Simulation summary

cubic Co4RhIr [F-43m, no. 216] was studied in r2SCAN, where its computed E_g (with SOC) equals 0.00 eV.

Within r2SCAN, orthorhombic TiTa5Nb6 [Immm, no. 71] is found to have a computed E_g (with SOC) of 0.00 eV.

Cu4InSb [F-43m] was studied in r2SCAN, where its computed E_g (with SOC) equals 0.00 eV.

Ba2AlBi2 [Ibam] was studied in r2SCAN+rVV10, where its computed E_g (with SOC) equals 0.00 eV.

cubic SrCa3Au [Pm-3m, no. 221] was studied in r2SCAN, where its computed E_g (with SOC) equals 0.00 eV.

monoclinic Rb2Cd2PuTe4 [C2/m, no. 12] was studied in r2SCAN+rVV10, where its computed E_g (with SOC) equals 0.00 eV.

monoclinic Rh2VTe6 [C2/m, no. 12] was studied in r2SCAN+rVV10, where its computed E_g (with SOC) equals 0.00 eV.

Within HSE06, CeHf7O16 [P1] is found to have a computed E_g (with SOC) of 3.56 eV.

Within HSE06, orthorhombic Rb2TlS2 [Cmc21, no. 36] is found to have a computed E_g (with SOC) of 0.00 eV.

Within r2SCAN, Pr5Sn3 [I4/mcm] (remark: 4f levels left out) is found to have a computed E_g (with SOC) of 0.00 eV.

orthorhombic Hf3Pt2Si3 [Cmcm, no. 63] was studied in r2SCAN, where its computed E_g (with SOC) equals 0.00 eV.

Within r2SCAN+rVV10, monoclinic CuTeSe2 [Cm, no. 8] is found to have a computed E_g (with SOC) of 0.00 eV.

Within r2SCAN+U, monoclinic CsNp2F8 [C2/m, no. 12] is found to have a computed E_g (with SOC) of 0.00 eV.

Sr2Pd2Sn [Fdd2] was studied in HSE06, where its computed E_g (with SOC) equals 0.00 eV.

hexagonal Sc3SbN2 [P63/mmc, no. 194] was studied in HSE06, where its computed E_g (with SOC) equals 0.00 eV.

Within r2SCAN, hexagonal ordered Sr0.5Ca0.5Sn3 [P-6m2, no. 187] is found to have a computed E_g (with SOC) of 0.00 eV.